{"compound": "SrCaPCl (110) surface", "space_group": "P4/mmm", "system": "12.1 Å thick film", "method": "PBEsol+D3(BJ)", "electron affinity [eV]": 2.70}
{"compound": "ordered Hg0.5Zn0.5S0.75Se0.25 (11-20) surface", "space_group": "P3m1", "system": "10.2 Å thick film", "method": "PBE", "electron affinity [eV]": 4.55}
{"compound": "In2Te5", "system": "sheet", "method": "AM05", "electron affinity [eV]": 3.72}
{"compound": "ordered AlSe0.5S0.5", "space_group": "R3m", "system": "ultrathin sheet, N = 2 layers", "method": "HSE06@PBE", "remark": "doubtful", "electron affinity [eV]": 3.76}
{"compound": "ordered K0.8Na0.2Cl (010) surface", "space_group": "Immm", "system": "6.2 Å thick film", "method": "HSE06@PBE", "electron affinity [eV]": 1.09}
{"compound": "WMoTe4", "system": "sheet", "method": "LDA", "electron affinity [eV]": 4.03}
{"compound": "Bi3SbSe6", "system": "neutral Se vacancy (site 3 of 6) in a sheet, 20-atom cell", "method": "PBE+D3(BJ)", "electron affinity [eV]": 4.70}
{"compound": "Cd3SSe2 (110) surface", "space_group": "Cmc2_1", "system": "12.7 Å thick film", "method": "LAK", "electron affinity [eV]": 4.30}
{"compound": "alpha-TeO2 (101) surface", "system": "8.1 Å thick film", "method": "PBE", "electron affinity [eV]": 3.68}
{"compound": "KNaTe (001) surface", "space_group": "Pnma", "system": "9.4 Å thick film", "method": "PBE", "electron affinity [eV]": 1.69}
{"compound": "GeSi2N4 (010) surface", "space_group": "P2_1/m", "system": "7.4 Å thick film", "method": "PBEsol", "electron affinity [eV]": 4.81}
{"compound": "Mg2SnS3 (10-10) surface", "space_group": "P-3m1", "system": "16.4 Å thick film", "method": "PBEsol", "electron affinity [eV]": 3.18}
{"compound": "RbInTe2", "system": "(101) surface slab, roughly 8 Å in thickness, outermost Rb sites occupied by Cs", "method": "PBEsol", "electron affinity [eV]": 3.12}
{"compound": "ordered Ge0.5Si0.5O2 (001) surface", "space_group": "P2_1/c", "system": "4.7 Å thick film", "method": "PBEsol", "electron affinity [eV]": 4.00}
{"compound": "B3P2N", "system": "ultrathin sheet", "method": "PBEsol", "electron affinity [eV]": 3.59}
{"compound": "ZnGa2S4", "space_group": "R-3m", "system": "ultrathin sheet, N = 2 layers", "method": "LDA", "electron affinity [eV]": 4.46}
{"compound": "marcasite-type OsP2 (010) surface", "system": "14.7 Å thick film", "method": "PBEsol", "electron affinity [eV]": 4.97}
{"compound": "ordered Li2S0.5Se0.5 (11-20) surface", "space_group": "R-3m", "system": "6.2 Å thick film", "method": "PBE", "electron affinity [eV]": 2.27}
{"compound": "CdTe (110) surface", "system": "11.7 Å thick film", "lab value": "CdTe (F-43m): electron affinity 4.28 eV (p-type)", "method": "LDA", "electron affinity [eV]": 3.99}
{"compound": "Mg2AsCl (11-20) surface", "space_group": "R3m", "system": "10.9 Å thick film", "method": "LAK", "electron affinity [eV]": 3.34}
{"compound": "ZrTiO4", "space_group": "C2/m", "system": "(110) surface, 11.0 Å film", "method": "r²SCAN", "electron affinity [eV]": 3.64}
{"compound": "tetragonal HfO2 (100) surface", "system": "5.4 Å thick film", "lab value": "HfO2 (phase not stated): electron affinity 2.5 eV", "method": "HSE06@PBE", "electron affinity [eV]": 1.73}
{"compound": "MgZnO2", "space_group": "R3m", "system": "(11-20) surface, 6.5 Å film", "method": "PBE", "electron affinity [eV]": 3.59}
{"compound": "ordered GaP0.8As0.2 (010) surface", "space_group": "Cm", "system": "7.8 Å thick film", "method": "PBE+D3", "electron affinity [eV]": 4.12}